First-principles data

1. FeRh$_2$Pt (P4/mmm), neutral Fe vacancy defect, 32-atom supercell, referenced to the pure elements: r2SCAN formation energy 2.31 eV
2. TiGeO4 (I-4m2), (100) surface, 3.7 Å film: HSE06 ionization energy 9.26 eV
3. LaZnPO (R-3m), Al at the Zn position, 1 in every 8 substituted: HSE06 computed widest gap near the Fermi level 1.749 eV, computed gap between filled and empty levels 0.000 eV; vs experimental value: undoped LaZnPO (phase not stated): optical gap 1.7 eV (direct allowed; weak absorption tail below 3 eV, assigned with bulk data and calculations, optical absorption)
4. MgNi$_2$Si$_2$ (I4/mmm), Ge at the Si position, 1 in every 10 substituted: PBEsol substitution energy 0.43 eV
5. K$_2$TeI$_2$Br$_2$ (Fmmm): HSE06 shear modulus (Hill average) 4.18 GPa, Young's modulus (Hill average) 10.84 GPa, energy of mixing from K2TeI4 and K2TeBr4 in the I4/mmm structure -1.450 meV/atom, Poisson's ratio (Hill average) 0.297, longitudinal speed of sound in a polycrystal 2.009 km/s, transverse speed of sound in a polycrystal 1.080 km/s
6. In$_5$Ga$_2$Sb$_7$ (F222), Hg at the In position (site 3 of 3), 1 in every 15 substituted: r2SCAN substitution energy 0.26 eV
7. Au6Zn8Sn (R-3), Ni substituting for Zn (6-fold site), 1 in 16: BEEF-vdW (remark: doubtful: it includes the strain energy of another functional's geometry) substitution energy 0.78 eV
8. Zr$_2$PtSi$_2$ (P4/mbm): r2SCAN+SOC density of states within about 0.2 eV of the Fermi level 0.437 states/eV per atom
9. Ag$_2$Au$_3$In (C2): BLYP (remark: doubtful: it includes the strain energy of another functional's geometry) energy of mixing from Ag5In and Au5In in the R32 structure -44.13 meV/atom
10. BaAs$_3$ (001) (P2$_1$/c), film 8.5 angstroms in thickness: LDA computed smallest direct gap 0.555 eV
11. TaSn$_2$S$_2$Se$_4$ (P3m1), neutral Se vacancy defect (site 3 of 4), 36-atom supercell, referenced to the pure elements: SevenNet-l3i5 (machine-learned potential) (remark: doubtful: it includes the strain energy of another functional's geometry) formation energy 0.78 eV
12. W$_2$Ir$_9$Pd (P4/mmm), Ni at the Pd position, 1 in every 4 substituted: PET-OMat-S (machine-learned potential) substitution energy -0.10 eV